Simulation summary

[r2SCAN] Mg2Ti3O8 [P-1], gap: G0W0, wavelength: 589, thickness: 500: calculated Kane energy of the transition across the least direct gap = 0.10 eV
[r2SCAN] Rb3ReO5 [P-1], gap: HSE06, wavelength: 589, thickness: 500: calculated Kane energy of the transition across the least direct gap = 0.15 eV
[r2SCAN+U] AlCr12Rh7O48 [R3]: calculated Kane energy of the transition across the least direct gap = 0.03 eV, calculated height of the onset of absorption above the band gap = 0.02 eV, birefringence at 589 nm = 0.030, refractive index at 589 nm = 2.71
[r2SCAN] Zn2TiGeN4 [Pc], gap: HSE06, wavelength: 589, thickness: 500: calculated Kane energy of the transition across the least direct gap = 0.03 eV
[r2SCAN+U] Ca2CuTaO6 [P21/c]: calculated Kane energy of the transition across the least direct gap = 0.02 eV, calculated height of the onset of absorption above the band gap = 0.10 eV, birefringence at 589 nm = 0.270, refractive index at 589 nm = 2.08
[r2SCAN+rVV10] (B3P4H16)(BF4) [Cm], gap: HSE06, wavelength: 589, thickness: 500: calculated Kane energy of the transition across the least direct gap = 2.96 eV
[r2SCAN] K3BaYZrSb4 [P1]: calculated Kane energy of the transition across the least direct gap = 0.08 eV
[r2SCAN] Ba13GeO14 [P21/m], gap: HSE06, wavelength: 589, thickness: 500: calculated Kane energy of the transition across the least direct gap = 3.01 eV
[r2SCAN] Mg3As2I12 [P2/m]: calculated Kane energy of the transition across the least direct gap = 0.00 eV
[r2SCAN] TaW2ReS8 [Amm2]: calculated Kane energy of the transition across the least direct gap = 0.02 eV
[r2SCAN+U] BaCuO2 [P3121]: calculated Kane energy of the transition across the least direct gap = 0.37 eV, calculated height of the onset of absorption above the band gap = 0.19 eV, birefringence at 589 nm = 0.095, refractive index at 589 nm = 2.17
[r2SCAN+rVV10] Na3Cu3SeS2 [Pmmn]: calculated Kane energy of the transition across the least direct gap = 2.33 eV
[r2SCAN] CaLa2ZnTi2O9 [P21/c], gap: HSE06, wavelength: 589, thickness: 500: calculated Kane energy of the transition across the least direct gap = 0.00 eV
[r2SCAN] Si3F10 [P-1]: calculated Kane energy of the transition across the least direct gap = 3.74 eV
[r2SCAN+rVV10] Ba5Sn6O15 [P-3m1]: calculated Kane energy of the transition across the least direct gap = 2.09 eV
[r2SCAN+rVV10] BaNb2O4 [Pmmn]: calculated Kane energy of the transition across the least direct gap = 0.51 eV
[r2SCAN+U] Lu2CuO4 [I4/mmm]: calculated Kane energy of the transition across the least direct gap = 0.02 eV, calculated height of the onset of absorption above the band gap = 0.89 eV, birefringence at 589 nm = 1.267, refractive index at 589 nm = 2.95
[r2SCAN+U] WMo2O6 [P321]: calculated Kane energy of the transition across the least direct gap = 0.00 eV, calculated height of the onset of absorption above the band gap = 0.13 eV, birefringence at 589 nm = 0.411, refractive index at 589 nm = 3.25
[r2SCAN] Cu2CdSiSeS3 [Cm]: calculated Kane energy of the transition across the least direct gap = 2.03 eV
[r2SCAN+rVV10] Cs4Cd3Te7 [Cm]: calculated Kane energy of the transition across the least direct gap = 0.35 eV
[r2SCAN] CaMg2P2 [P-3m1]: calculated Kane energy of the transition across the least direct gap = 0.00 eV
[r2SCAN] Bi12GeO20 [I23]: calculated Kane energy of the transition across the least direct gap = 0.12 eV
[r2SCAN+U] SrLaTiMoO6 [Pc]: calculated Kane energy of the transition across the least direct gap = 0.00 eV, calculated height of the onset of absorption above the band gap = 0.50 eV, birefringence at 589 nm = 0.016, refractive index at 589 nm = 2.76
[r2SCAN+U] Ta2V4O9 [Pbcn]: calculated Kane energy of the transition across the least direct gap = 0.11 eV, calculated height of the onset of absorption above the band gap = 0.08 eV, birefringence at 589 nm = 0.370, refractive index at 589 nm = 2.89